Formula & Case & Method & Remark & Energy change on moving the solute from a substitutional site in bulk Mo to the most stable segregation site [eV] \\
\hline
solute Mn at a Σ = 3 (110) twist boundary in BCC Mo & 1 solute atom per 0.84 nm² & r2SCAN meta-GGA & this method missed its lab check & -0.06 \\